Computed values

We ran SCAN+rVV10 on AlCr₂Fe (space group #47) ((001) plane strained biaxially by -2.4%) (remark: doubtful) and found that its density of states within about 0.2 eV of the Fermi level is 0.377 states/eV per atom, its mean Fermi velocity is 3.291 10⁵ m/s, its spin polarisation near the Fermi level is -34.81 %, its largest spin moment on one atom is 2.618 μB, its energy relative to the unstrained cell is 16.75 meV/atom and its mean in-plane stress, positive in tension is -9.642 GPa.

We ran r²SCAN on AuCuLi₂Te₂ (space group #187) and found that its density of states within about 0.2 eV of the Fermi level is 0.020 states/eV per atom.

When MgNiSc (space group #63) is calculated with GGA-PBEsol, the density of states within about 0.2 eV of the Fermi level is 0.733 states/eV per atom, the shear modulus (Hill average) is 34.90 GPa, the Young's modulus (Hill average) is 91.95 GPa, the Drude plasma energy (mean over directions) is 4.204 eV, the resistivity times mean free path, ρλ (mean over directions) is 12.33 10⁻¹⁶ Ω m² and the Poisson's ratio (Hill average) is 0.318.

We ran GGA-PBEsol on CGeSi₆ (space group #160) and found that its density of states within about 0.2 eV of the Fermi level is 0.056 states/eV per atom.

When GaSr₅ (space group #123) is calculated with LDA, the density of states within about 0.2 eV of the Fermi level is 1.103 states/eV per atom.

When NiAs-type NbS ((10-10) plane strained biaxially by +3%) is calculated with vdW-DF3-opt1, the density of states within about 0.2 eV of the Fermi level is 0.700 states/eV per atom, the mean Fermi velocity is 5.012 10⁵ m/s, the energy relative to the unstrained cell is 24.20 meV/atom and the mean in-plane stress, positive in tension is 8.612 GPa.

When MgAu2Al (space group Fm-3m) is calculated with HSE, the density of states within about 0.2 eV of the Fermi level is 0.219 states/eV per atom and the mean Fermi velocity is 15.20 10⁵ m/s.

We ran SCAN on Rh₂ScZr (space group #225) and found that its density of states within about 0.2 eV of the Fermi level is 0.751 states/eV per atom and its mean Fermi velocity is 4.621 10⁵ m/s.

When In₂MoTi₃ (space group #123) is calculated with r2SCAN-L, the density of states within about 0.2 eV of the Fermi level is 0.623 states/eV per atom.

We ran SCAN+rVV10 on CSi₂W₂Y (space group #123) and found that its density of states within about 0.2 eV of the Fermi level is 0.366 states/eV per atom.

When Cu₆MoTi₂ (space group #191) is calculated with optB88-vdW, the density of states within about 0.2 eV of the Fermi level is 0.445 states/eV per atom.

We ran r²SCAN on AlSn₂Y (space group #139) and found that its density of states within about 0.2 eV of the Fermi level is 0.364 states/eV per atom, its mean Fermi velocity is 8.361 10⁵ m/s, its Drude plasma energy (mean over directions) is 5.702 eV, its Drude plasma energy (in the basal plane) is 6.068 eV, its Drude plasma energy (along c) is 4.889 eV and its resistivity times mean free path, ρλ (mean over directions) is 14.40 10⁻¹⁶ Ω m².

We ran r²SCAN on Au₂BaGa₂ (space group #139) and found that its density of states within about 0.2 eV of the Fermi level is 0.532 states/eV per atom.

When RuPd2NiGe2 (space group P-4m2) (+0.5% uniaxial strain along [001]) is calculated with HSE, the density of states within about 0.2 eV of the Fermi level is 0.467 states/eV per atom.

We ran AM05 on B20 NiSi (+2.4% axial strain along [111] at fixed cross-section) and found that its density of states within about 0.2 eV of the Fermi level is 0.340 states/eV per atom, its energy relative to the unstrained cell is 5.860 meV/atom and its uniaxial stress, positive in tension is 6.822 GPa.

We ran rSCAN on PtSe (space group #160) (remark: doubtful) and found that its density of states within about 0.2 eV of the Fermi level is 0.442 states/eV per atom.